PBEsol run on Co4Cu in R-3m, (0001) surface, 10.1 Å film finished: magnetic moment per atom = 1.3 μB per atom
HSE06 run on Rb₂KMnF₆ in I4/m finished: computed occupied-unoccupied gap = 3.745 eV, highest spin moment of any atom = 3.473 Bohr magnetons
rMS-RPBEl run on CaY₅Ru₄(101) in P4/mmm, film 10.0 angstroms in thickness finished: WF = 3.1 eV
r²SCAN run on FePt₄(110) in I4/m, film 4.3 angstroms in thickness finished: WF = 5.5 eV
r²SCAN run on Ga₂AlAs₃(10-10) in P31m, film 12.0 angstroms in thickness finished: surface energy γ = 0.7 J/m^2
HSE06 run on Ba₂Mg₃AlGe₄ in P-4m2, substitutional As on the Ge site (site 1 of 3), 12.5% As doping finished: density of states within about 0.4 eV of the Fermi energy = 0.160 states/eV per atom
r2SCAN+D4 run on silver metaantimonate (AgSbO₃) in C2/m, substitutional As on the Sb site, substitution level 1/6 finished: substitutional energy = 0.9 eV
TM run on Ag5Cu2 in I4/mmm, neutral Ag interstitial, 35-atom cell finished: density of states within about 0.4 eV of the Fermi energy = 0.278 states/eV per atom